Within r²SCAN+U+rVV10, MnTl3Na3I8 [R-3m, #166] is found to have a magnitude of the Mn spin magnetic moment with spin-orbit coupling of 4.67 μ_B.
NpCu2O4 [C2/m, #12] was studied in r²SCAN, where its magnitude of the Np spin magnetic moment with spin-orbit coupling equals 1.10 μ_B and its total spin mag. moment incl. SO coupling equals 0.92 μB per formula unit.
Within r²SCAN+rVV10, PuPbTl2Br8 [P2/m, #10] is found to have a magnitude of the Pu spin magnetic moment with spin-orbit coupling of 3.84 μ_B.
Within r²SCAN+U+rVV10, WHgCs2Cl6 [R-3m, #166] is found to have a magnitude of the W spin magnetic moment with spin-orbit coupling of 1.22 μ_B.
Pa2MnSe6 [P21/c, #14] was studied in r²SCAN, where its magnitude of the Mn spin magnetic moment with spin-orbit coupling equals 4.06 μ_B, its magnitude of the Pa spin magnetic moment with spin-orbit coupling equals 0.26 μ_B and its total spin mag. moment incl. SO coupling equals 4.91 μB per formula unit.
Within r²SCAN, EuZnIO6 [P312] is found to have a magnitude of the Eu spin magnetic moment with spin-orbit coupling of 5.98 μ_B and a total spin mag. moment incl. SO coupling of 5.98 μB per formula unit.
Within r²SCAN, SnPu3C [Pm-3m, #221] is found to have a magnitude of the Pu spin magnetic moment with spin-orbit coupling of 4.30 μ_B, a magnitude of the Sn spin magnetic moment with spin-orbit coupling of 0.26 μ_B, a magnitude of the C spin magnetic moment with spin-orbit coupling of 0.43 μ_B and a total spin mag. moment incl. SO coupling of 15.44 μB per formula unit.
EuBi3V4O16 [P-4m2] was studied in r²SCAN, where its magnitude of the Eu spin magnetic moment with spin-orbit coupling equals 5.92 μ_B and its total spin mag. moment incl. SO coupling equals 5.97 μB per formula unit.
Cs3WCl8 [Cmc21] was studied in r²SCAN+U+rVV10, where its magnitude of the W spin magnetic moment with spin-orbit coupling equals 0.66 μ_B and its total spin mag. moment incl. SO coupling equals 0.98 μB per formula unit.
Pu2Cl2F3 [C2/m, #12] was studied in r²SCAN+U, where its magnitude of the Pu spin magnetic moment with spin-orbit coupling equals 4.63 μ_B.
Within r²SCAN+U, barium manganese tantalate (Ba3MnTa2O9) [P-3m1, #164] is found to have a magnitude of the Mn spin magnetic moment with spin-orbit coupling of 4.24 μ_B.
RbCeSnSe3 [P21/m] was studied in r²SCAN+rVV10, where its magnitude of the Ce spin magnetic moment with spin-orbit coupling equals 1.00 μ_B and its total spin mag. moment incl. SO coupling equals 0.99 μB per formula unit.